DFT results

Task: estimate the TASK on r2SCAN geometries result for InGaZnO4 (R3m) with [W_Ga] = 7.7×10²⁰ cm⁻³ (6.25% of all Ga sites) (crystal with Ga and Zn in separate layers, periodic array of neutral dopants, at the undoped r2SCAN lattice, site symmetry 3m, no spin-orbit coupling) (remark: not checked against measurements; another form is close in energy, and other methods may prefer it).
Answer: calculated mean energy of the majority-spin W d level in the gap above the valence band edge 2.37 eV, calculated bottom of the W d level in the majority-spin channel within the bandgap, relative to the valence band maximum 2.36 eV, calculated top of the majority-spin W d impurity band in the band gap, measured from the valence band maximum 2.37 eV, filling of the majority-spin W d level in the gap 100 % and localisation on the W atom of the majority-spin in-gap W d band 71 %